Calculated properties

r²SCAN ΔSCF predicts that the Mg(Hf)–Cu(i) pair in monoclinic HfO2 in P21/c, monoclinic (charge +1, atom: O with 1 Cu at 1.82 Å, 2 Hf at 2.16 to 2.23 Å and 1 Mg at 2.24 Å, 1.8 Å from the defect) (remark: such values missed their lab check) has an initial-state part of the O 1s shift (relative to the same site in the perfect crystal) of 1.23 eV.